PBEsol on HSE06 geometries run on SiO₂/GaN stack with interfaces on the polar GaN faces, O vacancy (charge +2; 2.5 Å into the amorphous SiO2 from the interface at the Ga face (0001) of GaN; nearest its centre are Si at 2.1 Å, O at 2.3 Å and O at 2.4 Å) in a stack (remark: atoms' shifts narrowly missed their lab check; one small model of the interface; a bond of the stack has broken; this charge may be bound only by the small cell) finished: defect-induced ΔEB(Ga 2p) (initial state, one atom 3.8 Å from the defect center, lower of 2 distinct values there) = 0.62 eV, initial-state ΔBE(Ga 2p) due to the defect (single atom, higher ΔBE of 2 site types 3.8 Å from defect center) = 0.73 eV, O 1s ΔBE due to the defect (initial state, single atom, r = 3.8 Å from the defect centre) = 0.89 eV, Ga 2p ΔBE due to the defect (initial state, single atom, r = 3.9 Å from the defect centre) = 0.83 eV, Si 2p ΔBE due to the defect (initial state, single atom, r = 4.0 Å from the defect centre) = 0.70 eV
PBEsol on HSE06 geometries run on (0001) GaN capped with Al₂SiO₅, Ga dangling bond (backed by three N) with Ge in place of the Ga (charge 0; 0.6 Å into the GaN from the interface at the Ga face (0001) of GaN; nearest its centre are Ge at 0.0 Å, N at 2.0 Å and N at 2.0 Å) in a stack (remark: atoms' shifts narrowly missed their lab check; one small model of the interface) finished: initial-state ΔBE(Ga 2p) due to the defect (avg. of 2 atoms, higher ΔBE of 2 site types 3.4 Å from defect center) = 0.03 eV, mean initial-state O 1s core-level shift (CLS) in binding energy due to the defect for 2 atoms at 3.5 Å from its centre = 0.04 eV, N 1s ΔBE due to the defect (initial state, single atom, r = 3.5 Å from the defect centre) = -0.04 eV
PBEsol on HSE06 geometries run on Al₂O₃ on GaAs(001) with As termination, As dangling bond (backed by two Ga and one Al) (charge +1; 1.0 Å into the GaAs from the interface; nearest its centre are As at 0.0 Å, As at 2.5 Å and Ga at 2.5 Å) in a stack (remark: atoms' shifts narrowly missed their lab check; one small model of the interface) finished: Ga 2p ΔBE due to the defect (initial state, single atom, r = 4.0 Å from the defect centre) = 0.41 eV, Al 2p ΔBE due to the defect (initial state, single atom, r = 4.0 Å from the defect centre) = 0.18 eV, Al 2p ΔBE due to the defect (initial state, single atom, r = 4.1 Å from the defect centre) = 0.16 eV
PBEsol on HSE06 geometries run on non-crystalline Al₂O₃ layer over a non-crystalline InGa₃Zn₂O₈ underlayer, interstitial H (charge +1; 1.6 Å into the amorphous InGa3Zn2O8 from the interface; nearest its centre are H at 0.0 Å, O at 1.0 Å and O at 1.6 Å) in a stack (remark: atoms' shifts narrowly missed their lab check; one small model of the interface) finished: Ga 2p ΔBE due to the defect (initial state, single atom, r = 2.6 Å from the defect centre) = 0.44 eV, O 1s ΔBE due to the defect (initial state, single atom, r = 2.7 Å from the defect centre) = 0.15 eV, O 1s ΔBE due to the defect (initial state, single atom, r = 2.9 Å from the defect centre) = 0.34 eV, O 1s ΔBE due to the defect (initial state, single atom, r = 3.2 Å from the defect centre) = 0.18 eV, In 3d ΔBE due to the defect (initial state, single atom, r = 3.2 Å from the defect centre) = 0.34 eV, defect-induced ΔEB(O 1s) (initial state, one atom 3.3 Å from the defect center, lower of 2 distinct values there) = 0.01 eV
PBEsol on HSE06 geometries run on Si₃N₄/GaN stack with interfaces on the polar GaN faces, N vacancy (charge -1; 3.3 Å into the GaN from the interface at the N face (000-1) of GaN; nearest its centre are Ga at 1.7 Å, Ga at 1.8 Å and Ga at 1.9 Å) in a stack (remark: atoms' shifts narrowly missed their lab check; one small model of the interface) finished: Ga 2p ΔBE due to the defect (initial state, single atom, r = 1.7 Å from the defect centre) = -0.11 eV, Ga 2p ΔBE due to the defect (initial state, single atom, r = 1.8 Å from the defect centre) = -0.18 eV, defect-induced ΔEB(Ga 2p) (initial state, one atom 1.9 Å from the defect center, lower of 2 distinct values there) = -0.62 eV, initial-state ΔBE(Ga 2p) due to the defect (single atom, higher ΔBE of 2 site types 1.9 Å from defect center) = -0.27 eV, N 1s ΔBE due to the defect (initial state, single atom, r = 2.9 Å from the defect centre) = -0.27 eV, defect-induced ΔEB(N 1s) (initial state, one atom 3.1 Å from the defect center, lower of 2 distinct values there) = -0.29 eV